DFT results

rev-vdW-DF2 predicts that a two-dimensional crystal of ZrGeSSe3 (space group Cmc21, no. 36) (1 layer) has a valence band maximum below the vacuum level of 5.28 eV.
HSE06 predicts that a (100)-oriented PbSn2S2Se surface (space group Cmc21, no. 36) (11.3 Å film) has an electron affinity χ of 3.43 eV.
PBEsol predicts that Zn5S3Se2 (space group C2) has an ε(0) of 9.6.
r2SCAN gives a (001)-oriented Ra2GeO4 surface (space group I4/mmm, no. 139) (20.0 Å film) a computed min. direct gap of 2.461 eV.
SG4 predicts that Y(W) in tungsten diarsenide (space group C2/m, no. 12) (1 in 12) (remark: doubtful: it includes the strain energy of another functional's geometry) has a ΔE_sub of -1.16 eV.
HSE06 predicts that Cd(Ca) in calcium tungstate (space group I41/a, no. 88) (1 in 8) has a computed largest spacing between adjacent energy levels near the Fermi level of 5.345 eV and a computed HOMO-LUMO energy gap ΔE_HL of 5.345 eV.
r2SCAN gives the (11-20) surface of YGaSe2 (space group R-3m) (8.1 Å film) a surface energy γ of 0.63 J/m^2.
rVV10 gives Ga(Ge) in Li2BaGeO4 (space group I-42m, no. 121) (12.5% Ga) a computed largest spacing between adjacent energy levels near the Fermi level of 3.658 eV and a computed HOMO-LUMO energy gap ΔE_HL of 0.000 eV.
r2SCAN gives the (11-20) surface of CsKCd2Sb2 (space group P-3m1) (9.6 Å film) an average distance from each atom to its closest neighbor of 3.018 Å, a slab thickness d between the centres of the outermost atoms of 7.948 Å and a separation of the closest pair of atoms of 2.658 Å.
SOGGA predicts that Pt4Pd3 (space group Immm, no. 71) has a DOS near E_F (about ±0.4 eV) of 1.626 states/eV per atom.
N12 predicts that Ga substituting for Ge in Ge3Si3N8 (space group R3) (1 in 6) has a total magnetic moment per cell of 1 μB and a largest on-site spin moment of 0.121 μB.
HSE12s predicts that a (110)-oriented strontium pyrophosphate surface (space group C2/m, no. 12) (5.7 Å film) has a valence band maximum below the vacuum level of 6.76 eV.
rVV10 gives HfZrSSe3 (space group P-3m1, no. 164) a computed largest spacing between adjacent energy levels near the Fermi level of 0.340 eV and a computed HOMO-LUMO energy gap ΔE_HL of 0.340 eV.
MVS predicts that a (010)-oriented ScMoB2 surface (space group Amm2, no. 38) (9.7 Å film) has a computed energy gap of 0.00 eV.
r2SCAN predicts that Cr(Ca) in triclinic CaGe2O5 (1 in 4) has a ΔE_sub of 4.26 eV.
HSE06 predicts that a (010)-oriented MnCoB2 surface (space group Pmc21, no. 26) (11.9 Å film) has a computed energy gap of 0.00 eV.
MACE-MPA-0 (machine-learned potential) predicts that Tb2Fe2CSi2 (space group C2/m, no. 12) has an average volume per atom of 15.5 Å^3/atom.
PBEsol gives Fe3Ir8 (space group C2/m, no. 12) an average volume per atom of 13.3 Å^3/atom.
r2SCAN predicts that Ti(Hf) in CrHfCN (space group P4/mmm, no. 123) (1 in 8) has a DOS near E_F (about ±0.4 eV) of 0.110 states/eV per atom, a total magnetic moment per cell of 0.000 μB and a largest on-site spin moment of 2.477 μB.
LDA predicts that a two-dimensional crystal of HfPtSe2Te2 (remark: doubtful) has a valence band maximum below the vacuum level of 5.10 eV.
vdW-DF3-opt1 predicts that a (11-20)-oriented Sc4InC2S surface (space group P-6m2, no. 187) (5.0 Å film) has a DOS near E_F (about ±0.2 eV) of 0.473 states/eV per atom.
mBEEF predicts that BeTl2GeTe4 (space group I-42m, no. 121) has a computed largest spacing between adjacent energy levels near the Fermi level of 0.746 eV and a computed HOMO-LUMO energy gap ΔE_HL of 0.746 eV.
HSE06 predicts that Ta substituting for Nb in ZrNb3O6 (space group R-3) (1 in 12) has a lattice constant a of 8.154 Å, a unit cell dimension c of 14.51 Å, an average of the 5 shortest interatomic distances from the doping site of 2.113 Å and a change in average atomic volume of 0.032 %.
HSEsol predicts that a two-dimensional crystal of ReSTe (space group P-1, no. 2) (3 layers) has a computed min. direct gap of 1.534 eV.
vdW-DF2 predicts that a neutral Rb vacancy in RbSnCl3 (space group R-3) (30-atom cell) has a total magnetic moment per cell of 0.984 μB and a largest on-site spin moment of 0.136 μB.
PBEsol predicts that a (010)-oriented Fe4Co surface (space group Fmmm, no. 69) (5.9 Å film) has an average distance from each atom to its closest neighbor of 2.403 Å, a slab thickness d between the centres of the outermost atoms of 3.994 Å and a separation of the closest pair of atoms of 2.352 Å.
SG4 predicts that a (110)-oriented Ta3In surface (space group P4/mmm, no. 123) (4.8 Å film) has an electron work function of 4.69 eV.
PET-OMat-S (machine-learned potential) gives the (10-10) surface of Na3Ba3As2Bi (space group P-62m) (21.2 Å film) a surface energy γ of 0.42 J/m^2.
GLLB-SC predicts that Ca6S5 (space group C2/m, no. 12) has a computed energy gap of 1.77 eV.
SCAN predicts that Al2Te5 (space group Cmc21, no. 36) (remark: doubtful: it includes the strain energy of another functional's geometry) has a formation energy of -0.37 eV atom⁻¹.
HSE06 gives the (100) surface of IrRh3 (space group I4/mmm) (9.5 Å film) (remark: doubtful: it includes the strain energy of another functional's geometry) a surface energy γ of 2.85 J/m^2.
r2SCAN+D3(BJ) predicts that C(N) (next to 3 Ga and 3 In) in Sc3In2GaN6 (space group P-3m1, no. 164) (1 in 18) has a computed largest spacing between adjacent energy levels near the Fermi level of 0.621 eV and a computed HOMO-LUMO energy gap ΔE_HL of 0.000 eV.